TlLiZn3O4 (space group Cm) | HSE06 | computed band gap 2.98 eV
Cd6Te5Se (space group Cm), +2.25% biaxial strain in the (010) plane | r2SCAN | computed band gap 0.77 eV
CaCu5-type SrPt5 | HSEsol | computed band gap 0.00 eV
K2HOCl (space group P21/m), +2% uniaxial strain along [001], other dimensions held | sX-LDA | computed band gap 4.97 eV
yttrium aluminum iodide (YAlI4) (space group C2/m, No. 12) | HSE06 | computed band gap 1.18 eV
AlGeSe (space group R-3m, No. 166), same cell size and shape as AlGeTe | rev-vdW-DF2 | computed band gap 0.26 eV
BeHgS2 (space group Cm), -0.75% biaxial strain in the (001) plane | HSE06 | computed band gap 2.08 eV
intermetallic Mg3Pt4Zn (space group I4/mmm, No. 139) | HSE06 | computed band gap 0.00 eV
calcium nickel phosphide (CaNi2P2) (space group Fmmm, No. 69), same cell size and shape as SmNi2P2 | HSE06 | computed band gap 0.00 eV
zirconium titanium nitride (Zr3TiN4) (space group Pmm2, No. 25) | mBEEF | computed band gap 0.00 eV
RaN2 (space group C2/c) | r2SCAN | computed band gap 0.00 eV
wurtzite BP (space group P63mc) | HSE06 | computed band gap 1.67 eV [expt.: BP (phase not stated): band gap = 2.1 eV (approximate value)]
sodium metazirconate (space group Cmmm, No. 65) | HSE12 | computed band gap 5.35 eV
intermetallic ScPt2Cd (space group Fmmm, No. 69) | PBEsol (remark: doubtful: it relaxed to a cell whose proportions differ from the given one's by over 8%) | computed band gap 0.00 eV
ZrGa2 (space group P6/mmm) | HISS | computed band gap 0.00 eV
Ir2SbAsSe2 (space group P21, No. 4) | r2SCAN0 | computed band gap 2.56 eV
In2Al2N3As (space group C2, No. 5) | GW (G0W0@HSE06) | computed band gap 1.10 eV
zirconium titanium gallium nitride (ZrTi5Ga2N2) (space group Amm2, No. 38) | HSE06 | computed band gap 0.00 eV
LaY3O4Br2I2 (space group I4mm) | DD-r2SCANH | computed band gap 5.42 eV
Sr3VAsO8 (space group R3m, No. 160) | PBEsol | computed band gap 3.91 eV
Ti2GeAsTe2 (space group P-4m2) | HSE06+D3(BJ) | computed band gap 0.00 eV
hafnium titanate (space group I41md, No. 109), uniaxially strained by +2.4% along [001] | DD-PBE0+SOC | computed band gap 4.01 eV [expt.: HfTiO4 (orthorhombic, Pbcn): optical gap = 3.42 eV (film, annealed, indirect allowed transition, XPS Hf:Ti 0.38:0.62, optical absorption)]
TeS2 (space group R-3m) | HISS | computed band gap 0.99 eV
Mg2La2Pd (space group I4/mmm), -1.5% biaxial strain in the (001) plane | r2SCAN | computed band gap 0.00 eV
magnesium zinc oxide (MgZnO2) (space group P-4m2, No. 115), -1% (001) biaxial strain | vdW-DF-C09 | computed band gap 1.76 eV [expt.: Mg0.5Zn0.5O (alloy): band gap = 4.5 eV (film)]
Ti3Ir2NiSi3 (space group P-62m) | optPBE-vdW | computed band gap 0.00 eV
rubidium yttrium indium sulfide (RbY2InS4) (space group P-6m2, No. 187), -2% (11-20) biaxial strain | optB88-vdW | computed band gap 1.55 eV
alpha-calcium fluoride | HISS+SOC | computed band gap 10.57 eV [expt.: band gap = 12.0 eV (approximate value)]
cesium lithium cadmium oxide (CsLiCdO2) (space group C2/m, No. 12) | HSE06 | computed band gap 3.12 eV
strontium calcium magnesium telluride (SrCaMgTe3) (space group C2/c, No. 15) | HSE06 | computed band gap 2.49 eV
barium gold oxide (BaAuO4) (space group P-1, No. 2), same cell size and shape as BaCuO4 | HSE06 | computed band gap 2.12 eV
magnesium mercury selenide (Mg3HgSe4) (space group Cmmm, No. 65) | HSE06 | computed band gap 0.45 eV